Ta₁₁Li₇N₁₆ [P2/m], (001) surface, slab: large by BEEF-vdW, on RPBE's structures → BEEF-vdW hydrogen adsorption energy E_ads 0.15 eV
Ti₂HfCN₂ [P3̄m1], (011̄2) surface, slab: large by BEEF-vdW, on RPBE's structures → BEEF-vdW hydrogen adsorption energy E_ads -0.13 eV
Zr₄HfN₄ [I4/m], (001) surface by BEEF-vdW, on RPBE's structures → BEEF-vdW hydrogen adsorption energy E_ads -0.52 eV, E_ads of OH (BEEF-vdW) -1.69 eV, BEEF-vdW adsorption energy difference E_ads(H) − E_ads(OH) 1.18 eV
AlPt₄Ge₂Si [P2₁], (100) surface, slab: large by BEEF-vdW, on RPBE's structures → BEEF-vdW hydrogen adsorption energy E_ads -0.09 eV, E_ads of CO (BEEF-vdW) -0.47 eV, BEEF-vdW adsorption energy difference E_ads(H) − E_ads(CO) 0.38 eV
Al₂TiGe [I4/mmm], (112) surface, slab: large by BEEF-vdW, on RPBE's structures → BEEF-vdW hydrogen adsorption energy E_ads -0.09 eV, BEEF-vdW nitrogen adsorption energy E_ads -0.79 eV, BEEF-vdW adsorption energy of H relative to that of N 0.70 eV
NiB [Cmcm], (111) surface, slab: large by BEEF-vdW, on RPBE's structures → BEEF-vdW hydrogen adsorption energy E_ads -0.31 eV, BEEF-vdW chlorine adsorption energy E_ads -0.91 eV, BEEF-vdW adsorption energy of H relative to that of Cl 0.61 eV
InPt₄Ge₃ [Cmc2₁], (110) surface, slab: large by BEEF-vdW, on RPBE's structures → BEEF-vdW hydrogen adsorption energy E_ads -0.04 eV, E_ads of CO (BEEF-vdW) -0.63 eV, BEEF-vdW adsorption energy difference E_ads(H) − E_ads(CO) 0.59 eV
Ag₅Ba₆ [Immm], (001) surface by BEEF-vdW, on RPBE's structures (remark: relaxed again to a volume 10% larger than its try's) → BEEF-vdW hydrogen adsorption energy E_ads -0.54 eV, E_ads of CO (BEEF-vdW) -1.13 eV, BEEF-vdW adsorption energy difference E_ads(H) − E_ads(CO) 0.59 eV
Al₂TiSi [P4₂/mmc], (112) surface by BEEF-vdW, on RPBE's structures → BEEF-vdW hydrogen adsorption energy E_ads -0.36 eV, BEEF-vdW nitrogen adsorption energy E_ads -1.56 eV, BEEF-vdW adsorption energy of H relative to that of N 1.20 eV
Sc10Zr5Ru10Ag9Si [I4], (001) surface, slab: large by BEEF-vdW, on RPBE's structures → BEEF-vdW hydrogen adsorption energy E_ads -0.08 eV, E_ads of CO (BEEF-vdW) -0.25 eV, BEEF-vdW adsorption energy difference E_ads(H) − E_ads(CO) 0.17 eV
Zr₂₈Ti₈In₈Pb₅SnC₂₀Bi₆Te [Cm], (001) surface, slab: large by BEEF-vdW, on RPBE's structures → BEEF-vdW hydrogen adsorption energy E_ads 0.04 eV, E_ads of OH (BEEF-vdW) 0.56 eV, BEEF-vdW adsorption energy difference E_ads(H) − E_ads(OH) -0.52 eV
γ-CuTi, (001) surface, slab: large by BEEF-vdW, on RPBE's structures → BEEF-vdW hydrogen adsorption energy E_ads -0.24 eV
D024 Pt₃Ti, (0001) surface, slab: large by BEEF-vdW, on RPBE's structures → BEEF-vdW hydrogen adsorption energy E_ads -0.36 eV, E_ads of CO (BEEF-vdW) -1.38 eV, BEEF-vdW adsorption energy difference E_ads(H) − E_ads(CO) 1.02 eV
Ir₃SrGe₃ [I4/mmm], (001) surface, slab: large by BEEF-vdW, on RPBE's structures → BEEF-vdW hydrogen adsorption energy E_ads 0.21 eV, E_ads of CO (BEEF-vdW) -0.13 eV, BEEF-vdW adsorption energy difference E_ads(H) − E_ads(CO) 0.33 eV
Pt6Al3Ge2Si [P21], (100) surface, slab: large by BEEF-vdW, on RPBE's structures → BEEF-vdW hydrogen adsorption energy E_ads -0.10 eV, E_ads of CO (BEEF-vdW) -0.31 eV, BEEF-vdW adsorption energy difference E_ads(H) − E_ads(CO) 0.22 eV
Hf₂Mg₄C [P3̄m1], (0001) surface, slab: large by BEEF-vdW, on RPBE's structures → BEEF-vdW hydrogen adsorption energy E_ads -0.13 eV, BEEF-vdW nitrogen adsorption energy E_ads -0.60 eV, BEEF-vdW adsorption energy of H relative to that of N 0.48 eV
GaAu₂Sc [P4/mmm], (001) surface, slab: large by BEEF-vdW, on RPBE's structures → BEEF-vdW hydrogen adsorption energy E_ads -0.08 eV, BEEF-vdW sulfur adsorption energy E_ads -1.07 eV, BEEF-vdW adsorption energy of H relative to that of S 0.99 eV
Ga₂ZrGe [I4̄m2], (112) surface by BEEF-vdW, on RPBE's structures → BEEF-vdW hydrogen adsorption energy E_ads -0.12 eV, E_ads of OH (BEEF-vdW) -1.13 eV, BEEF-vdW adsorption energy difference E_ads(H) − E_ads(OH) 1.02 eV
Ti₅C₄N [C2/m], (101) surface by BEEF-vdW, on RPBE's structures → BEEF-vdW hydrogen adsorption energy E_ads -0.24 eV
AlGa₂Ti₃ [P4/mmm], (110) surface, slab: large by BEEF-vdW, on RPBE's structures → BEEF-vdW hydrogen adsorption energy E_ads -0.26 eV, BEEF-vdW nitrogen adsorption energy E_ads -1.91 eV, BEEF-vdW adsorption energy of H relative to that of N 1.64 eV
C40 niobium disilicide, (112̄1) surface, slab: large by BEEF-vdW, on RPBE's structures → BEEF-vdW hydrogen adsorption energy E_ads -0.03 eV
Ga₄Cd₂Cu₅Na [P4/mbm], (001) surface, slab: large by BEEF-vdW, on RPBE's structures (remark: relaxed again to a volume 9% larger than its try's) → BEEF-vdW hydrogen adsorption energy E_ads 0.13 eV
AlMnSi [P4/nmm], (111) surface, slab: large by BEEF-vdW, on RPBE's structures → BEEF-vdW hydrogen adsorption energy E_ads -0.45 eV, BEEF-vdW sulfur adsorption energy E_ads -1.81 eV, BEEF-vdW adsorption energy of H relative to that of S 1.36 eV
Ti₂Ge₃Si [Pmma], (001) surface by BEEF-vdW, on RPBE's structures → BEEF-vdW hydrogen adsorption energy E_ads 0.15 eV, BEEF-vdW nitrogen adsorption energy E_ads 0.05 eV, BEEF-vdW adsorption energy of H relative to that of N 0.10 eV
OsCo₂Ge₂As₄ [P2₁/c], (100) surface, slab: large by BEEF-vdW, on RPBE's structures → BEEF-vdW hydrogen adsorption energy E_ads -0.26 eV, BEEF-vdW sulfur adsorption energy E_ads -1.04 eV, BEEF-vdW adsorption energy of H relative to that of S 0.78 eV